Computed values

formula & functional & result \\
\hline
Pbcn AlTaO4(010) on P42/mnm SnO2(100), fit 2 & r2SCAN+rVV10 with HSE06 band edges & valence-band offset (AlTaO$_{4}$ minus SnO$_{2}$) 0.612 eV; conduction-band offset (AlTaO$_{4}$ minus SnO$_{2}$) 2.74 eV \\
hexagonal GaN(11$\bar{2}$0)/rhombohedral CdCN$_{2}$(01$\bar{1}$2) interface & r2SCAN+rVV10 with HSE06 band edges & valence-band offset (GaN minus CdCN$_{2}$) -0.248 eV; conduction-band offset (GaN minus CdCN$_{2}$) -0.646 eV \\